First-principles data

compound & system & method & remark & result \\
\hline
*SiFI → *SiI + *F on Mo$_3$Si(110) (Si-terminated) & - & harmonic transition-state theory on RPBE//rev-vdW-DF2 & a lower path, on which other bonds change too, may exist; the barrier may be too low, as DFT didn't follow the whole path & log10 k$_{fwd}$ (s⁻¹) at 200 °C 1.2; log10 k$_{fwd}$ (s⁻¹) at 300 °C 3.3; log10 k$_{fwd}$ (s⁻¹) at 400 °C 4.7; log10 of the reverse reaction rate per site in s⁻¹ at unit coverages and 300 °C 3.4 \\
a-Si$_3$N$_4$ surface bearing 4.3 NH$_2$ groups and 4.3 NH groups per nm² & tetrakis(dimethylamido)hafnium adsorbed on a full inhibitor layer of hexafluoroacetylacetone (enol) (bound by Hhfac + NH2* → C5HO2F6* + NH3; 1.7 per nm²), less one molecule per cell,, 1.16 nm² surface unit cell & optB88-vdW//r2SCAN+rVV10 & not checked against measurements; one patch of a glass that a learned potential made; the slab has a lower form & energy change on adsorption of the intact molecule (negative if bound) -1.32 eV \\